DFT results

Compound	Space group	Functional	Remark	Mixing enthalpy with respect to P4/nmm CsMgP and P4/nmm RbMgP [meV atom⁻¹]
ordered Cs0.5Rb0.5MgP	P4mm	DFT (LDA)	doubtful: it includes the strain energy of another functional's geometry	4.248